## monoclinic ZrO2 [P21/c], C on O's site next to C on O's site, charge -2, on the O site with 4 Zr at 2.15 to 2.27 Å and the O site with 3 Zr at 2.05 to 2.16 Å, atom: Zr with 5 O at 2.04 to 2.51 Å and 2 C at 2.13 to 2.19 Å, 2.1 Å from the defect
r2SCAN results
Bader charge of Zr (ground state): 2.37 e
change in the Bader charge of Zr (from the perfect crystal): -0.29 e

## monoclinic ZrHfO4 [No. 7], W-for-Hf substitution (W_Hf), polar orthorhombic phase, alternating Hf/Zr (001) layers, charge state +2
r2SCAN results
Bader charge of Zr (mean over 2 atoms 3.5 Å from the defect's centre): 2.67 e
Bader charge of Hf (one atom 3.5 Å from the defect's centre): 2.66 e
Bader charge of O (one atom 3.6 Å from the defect's centre): -1.31 e
Bader charge of Zr (one atom 3.7 Å from the defect's centre): 2.69 e
Bader charge of Hf (one atom 3.8 Å from the defect's centre): 2.66 e

## α-cristobalite SiO2(101) surface with 4.9 single silanol groups per nm², Zr atom (bonded to 4 Br, and to 2 O of the surface) of intact adsorbed ZrBr4, adsorbate coverage of 0.61 per nm²
r2SCAN on r2SCAN+rVV10 geometries results
Bader charge of Zr (ground state): 2.28 e
Bader charge of Zr (with the core hole, counting its charge): 2.13 e
adsorbate's gain of Bader electrons with the core hole (which overstates the charge transfer): 0.16

## bare NiAl (110) substrate, Zr atom (bonded to 4 N, and to Ni of the surface) of intact adsorbed Zr(NMe2)4, adsorbate coverage of 1.08 per nm²
r2SCAN on r2SCAN+rVV10 geometries results
Bader charge of Zr (ground state): 2.24 e
Bader charge of Zr (with the core hole, counting its charge): 1.93 e
adsorbate's gain of Bader electrons with the core hole (which overstates the charge transfer): 1.01